First-principles data

[HSE06-D3(BJ)//r²SCAN+rVV10] methylated amorphous SiO2 (a model of SiOCH), with 2.8 Si-CH3 and 1.4 OH per nm², reaction O-[C4H12NSi]* + RuCp2 → O-Ru(C5H5)* + [C4H12NSi]C5H5 (RuCp2 = bis(cyclopentadienyl)ruthenium) at a full inhibitor layer of bis(dimethylamino)dimethylsilane (bound by SiMe2(NMe2)2 + H* → SiC4H12N* + C2H7N; 0.7 per nm²), 1.45 nm² cell (remark: not checked against measurements; a higher saddle may lie on the way; one patch of a glass that a learned potential made; the slab may have a lower form): ΔE‡ relative to the separated reactants = 3.21 eV, activation barrier relative to the adsorbed state = 3.92 eV